Calculated properties

Within MS0, Mg2Sn2Se3Te (#8) is found to have a m_h* (harmonic average over directions) of 0.223 m0.
MgSc2HfO6 (#148) was studied in r2SCAN-L, where its m_h* (harmonic average over directions) equals 2.987 m0.
Within HISS, In3GaAsSb3 (#160) (remark: doubtful: the gap is so narrow that the bands may be inverted) is found to have a m_h* (harmonic average over directions) of 0.071 m0.
Within r2SCAN+rVV10, CsRbTe (#216) (remark: doubtful) is found to have a m_h* (harmonic average over directions) of 2.114 m0.
Within rVV10, InAl3S4 (P63mc) is found to have a m_h* (harmonic average over directions) of 0.539 m0, a G_H of 19.14 GPa, an E_Hill of 48.51 GPa, a second-order elastic constant C11 of 98.39 GPa and a second-order elastic constant C12 of 30.00 GPa.
CuInI4 (#82) was studied in N12 (remark: doubtful: it relaxed to a cell whose proportions differ from the given one's by over 8%), where its m_h* (harmonic average over directions) equals 1.409 m0.
Rb2AgCuTe2 (#187) was studied in mBEEF, where its m_h* (harmonic average over directions) equals 0.178 m0.
Ca2SnGeSe4 (#10) was studied in DFT (PBEsol), where its m_h* (harmonic average over directions) equals 0.315 m0, its G_H equals 32.70 GPa, its E_Hill equals 81.94 GPa, its VRH Poisson's ratio equals 0.253 and its longitudinal sound velocity v_l (polycrystalline) equals 4.509 km s⁻¹.